DFT-r2SCAN predicts that cubic AlPdSn [F-43m] has a volume of 19 Å³/atom. DFT (LDA) predicts that tetragonal AsCd2I [I-42d] has a volume of 32 Å³/atom. PET-OMAD-S (machine-learned potential) gives rhombohedral ordered Mg0.5Cd0.5S0.5Te0.5 [R3m] a volume of 28 Å³/atom. DFT-PBEsol predicts that orthorhombic Ga5Sb3Se3 [Pmm2] has a volume of 28 Å³/atom. PET-OMAD-S+D3(BJ) (machine-learned potential) predicts that rhombohedral I6KLaTl2 [R3] (remark: doubtful: it relaxed to a cell whose proportions differ from the given one's by over 8%) has a volume of 42 Å³/atom. DFT-HSE06 predicts that orthorhombic CuNiSrZn2 [Cmcm] has a volume of 19 Å³/atom. DFT-r2SCAN predicts that rhombohedral ordered Mg0.2Cd0.8Se0.4Te0.6 [R3m] (at 6 GPa) has a volume of 29 Å³/atom. MACE-MPA-0 (machine-learned potential) gives trigonal O6PtSrTe [P312] a volume of 15 Å³/atom.